Computed values

When TiAl (titanium monoaluminide) (space group Pmmm, orthorhombic) (P4/mmm ordered phase) is calculated with DFT (LDA) (remark: doubtful: it includes the strain energy of another functional's geometry), the E − E(Pmmm ordering) is -226.6 meV atom⁻¹.
When ZrGe$_{2}$SiO$_{8}$ (space group Amm2, orthorhombic) is calculated with DFT-PBE, the E − E(Pmmm ordering) is -20.31 meV atom⁻¹.